Calculated properties

According to DFT-r2SCAN, As4Co6La (space group P-6m2) has a modulus of rigidity of 76.1 GPa, a Young modulus of 184 GPa, a lateral contraction ratio ν of 0.21, a mass density of 8.50 g cm⁻³, a bulk modulus under hydrostatic loading of 103 GPa and a universal anisotropy of 0.11.